Calculated properties

| Compound | Case | Functional | Remark | EB(C 1s) (adsorbate-free surface E_vac = 0, calibrated to one experimental line) [eV] |
|---|---|---|---|---|
| amorphous SiO2 terminated with 2.1 OSiMe3 and 2.1 OH per nm² | surface C atom (bonded to 3 H, and to B of the adsorbate; 0.3 Å below the adsorbate-free surface's top heavy atom) beside reacted BCl3 (split into CH3BCl2 (with CH3 from the slab, with no bond to the surface) and Cl (on Si)), adsorbed at an areal density of 0.69/nm² | HSE06 ΔSCF on r2SCAN+rVV10 geometries | its lab check passed, but had no case like this; one small patch, and a learned potential made the glass; the surface is metastable, as it has a lower form; other products may be lower | 289.40 |